Simulation summary

r²SCAN predicts that an As(O) center in baddeleyite-type HfO2 (O site, CN = 4 (Hf), d_avg = 2.20 Å, M = 0 μB (q = +5), 1 μB (q = +4), metastable at q = +5) (remark: it has rearranged away from the named sites; one charge is never the lowest (negative U); an unsure charge correction; such values missed their lab check) has a Franck–Condon shift d_FC in charge state +5, from the geometry of charge state +4 of 1.27 eV, a S (q = +5, from the q = +4 geometry) of 47, a 1D effective phonon energy ħΩ, charge +5, +5/+4 CCD of 22 meV, a Franck–Condon shift d_FC in charge state +4, from the geometry of charge state +5 of 2.56 eV, a S (q = +4, from the q = +5 geometry) of 110 and a 1D effective phonon energy ħΩ, charge +4, +5/+4 CCD of 22 meV.
HISS predicts that the (Va(C)–Va(Si)) defect complex in 4H-SiC (cubic-like C and Si lattice sites, q = -1: m_tot = 1 μ_B, q = -2: m_tot = 0 μ_B, metastable geometry used for q = -2) (remark: such values missed their lab check) has a Franck–Condon shift d_FC in charge state -1, from the geometry of charge state -2 of 0.43 eV, a S (q = -1, from the q = -2 geometry) of 5.9, a 1D effective phonon energy ħΩ, charge -1, -1/-2 CCD of 66 meV, a Franck–Condon shift d_FC in charge state -2, from the geometry of charge state -1 of 0.44 eV, a S (q = -2, from the q = -1 geometry) of 5.9 and a 1D effective phonon energy ħΩ, charge -2, -1/-2 CCD of 69 meV.
HISS predicts that the (Ga(Si)–C(i)) defect complex in diamond cubic Si in Fd-3m (total spin moment of 1 μB in the 0 charge state and 0 μB in the -1 charge state, with a metastable structure in the -1 charge state) (remark: such values missed their lab check) has a Franck–Condon shift d_FC in charge state 0, from the geometry of charge state -1 of 0.11 eV, a S (q = 0, from the q = -1 geometry) of 2.9, a 1D effective phonon energy ħΩ, charge 0, 0/-1 CCD of 36 meV, a Franck–Condon shift d_FC in charge state -1, from the geometry of charge state 0 of 0.11 eV, a S (q = -1, from the q = 0 geometry) of 2.8 and a 1D effective phonon energy ħΩ, charge -1, 0/-1 CCD of 38 meV.
HSE06 predicts that P on Si's site next to a vacancy of O in α-quartz SiO2 in P3221 (net spin 0 μB at charge +3 and 1 μB at charge +2, in a metastable form at charge +3) (remark: the pair isn't bound at some charges; an unsure charge correction; from an extrapolated curve; such values missed their lab check) has a Franck–Condon shift d_FC in charge state +3, from the geometry of charge state +2 of 2.37 eV and a S (q = +3, from the q = +2 geometry) of 63.
r²SCAN gives a Te(O) center in baddeleyite (ZrO2) (O site, CN = 4 (Zr), d_avg = 2.21 Å, M = 1 μB (q = +5), 0 μB (q = +4), metastable at q = +5) (remark: it has rearranged away from the named sites; one charge is never the lowest (negative U); an unsure charge correction; such values missed their lab check) a Franck–Condon shift d_FC in charge state +5, from the geometry of charge state +4 of 0.76 eV, a S (q = +5, from the q = +4 geometry) of 23, a 1D effective phonon energy ħΩ, charge +5, +5/+4 CCD of 24 meV, a Franck–Condon shift d_FC in charge state +4, from the geometry of charge state +5 of 0.96 eV, a S (q = +4, from the q = +5 geometry) of 30 and a 1D effective phonon energy ħΩ, charge +4, +5/+4 CCD of 26 meV.
HSE06 predicts that the (In(Ga)–Va(N)) defect complex in wurtzite GaN in P63mc (total magnetic moment 0 μB for q = +3 and 1 μB for q = +2) (remark: such values missed their lab check) has a Franck–Condon shift d_FC in charge state +3, from the geometry of charge state +2 of 0.74 eV, a S (q = +3, from the q = +2 geometry) of 40, a 1D effective phonon energy ħΩ, charge +3, +3/+2 CCD of 16 meV, a Franck–Condon shift d_FC in charge state +2, from the geometry of charge state +3 of 0.92 eV, a S (q = +2, from the q = +3 geometry) of 44 and a 1D effective phonon energy ħΩ, charge +2, +3/+2 CCD of 18 meV.
HSE06 predicts that a Nb(Si) center in β-Si3N4 (total magnetic moment 0 μB for q = +1 and 1 μB for q = 0) (remark: such values missed their lab check) has a Franck–Condon shift d_FC in charge state +1, from the geometry of charge state 0 of 0.72 eV, a S (q = +1, from the q = 0 geometry) of 11, a 1D effective phonon energy ħΩ, charge +1, +1/0 CCD of 52 meV, a Franck–Condon shift d_FC in charge state 0, from the geometry of charge state +1 of 0.71 eV, a S (q = 0, from the q = +1 geometry) of 12 and a 1D effective phonon energy ħΩ, charge 0, +1/0 CCD of 51 meV.
HSE06 predicts that Te on O's site in beta-Ga2O3 in C2/m (on the O site with 4 Ga neighbours at a mean 2.01 Å, net spin 0 μB at charge +6 and 1 μB at charge +5, in a metastable form at charge +5) (remark: it has rearranged away from the named sites; the same atoms are lower as another defect; one charge is never the lowest (negative U); an unsure charge correction; such values missed their lab check) has a Franck–Condon shift d_FC in charge state +6, from the geometry of charge state +5 of 1.90 eV.
r²SCAN predicts that interstitial B in zinc-blende SiGe in F-43m (an ordered alloy, net spin 0 μB at charge +1 and 1 μB at charge 0, in a metastable form at charge +1) (remark: one charge is never the lowest (negative U); such values missed their lab check) has a Franck–Condon shift d_FC in charge state +1, from the geometry of charge state 0 of 0.22 eV, a S (q = +1, from the q = 0 geometry) of 15, a 1D effective phonon energy ħΩ, charge +1, +1/0 CCD of 14 meV, a Franck–Condon shift d_FC in charge state 0, from the geometry of charge state +1 of 0.07 eV, a S (q = 0, from the q = +1 geometry) of 6.4 and a 1D effective phonon energy ħΩ, charge 0, +1/0 CCD of 11 meV.
HISS gives a S(O) center in ZnGaInO4 in P2/m (ordered cation arrangement, at the O site with 1 Ga and 3 In nearest neighbours, mean distance 2.15 Å, net magnetization 1 μB in charge state +1 and 0 μB in charge state 0, metastable structure in charge state +1) (remark: one charge is never the lowest (negative U); such values missed their lab check) a Franck–Condon shift d_FC in charge state +1, from the geometry of charge state 0 of 0.85 eV, a S (q = +1, from the q = 0 geometry) of 28, a 1D effective phonon energy ħΩ, charge +1, +1/0 CCD of 25 meV, a Franck–Condon shift d_FC in charge state 0, from the geometry of charge state +1 of 1.17 eV, a S (q = 0, from the q = +1 geometry) of 35 and a 1D effective phonon energy ħΩ, charge 0, +1/0 CCD of 29 meV.
HSE06 predicts that a Ni(C) center in diamond (C) (total magnetic moment 2 μB for q = 0 and 3 μB for q = -1) (remark: the spin is unsure; such values missed their lab check) has a Franck–Condon shift d_FC in charge state 0, from the geometry of charge state -1 of 0.20 eV, a S (q = 0, from the q = -1 geometry) of 4.1, a 1D effective phonon energy ħΩ, charge 0, 0/-1 CCD of 48 meV, a Franck–Condon shift d_FC in charge state -1, from the geometry of charge state 0 of 0.21 eV, a S (q = -1, from the q = 0 geometry) of 4.2 and a 1D effective phonon energy ħΩ, charge -1, 0/-1 CCD of 50 meV.
r²SCAN gives a Rh(Al) center in sapphire (Al2O3) (total magnetic moment 0 μB for q = 0 and 1 μB for q = -1) (remark: such values missed their lab check) a Franck–Condon shift d_FC in charge state 0, from the geometry of charge state -1 of 1.46 eV, a S (q = 0, from the q = -1 geometry) of 20, a 1D effective phonon energy ħΩ, charge 0, 0/-1 CCD of 67 meV, a Franck–Condon shift d_FC in charge state -1, from the geometry of charge state 0 of 1.51 eV, a S (q = -1, from the q = 0 geometry) of 22 and a 1D effective phonon energy ħΩ, charge -1, 0/-1 CCD of 63 meV.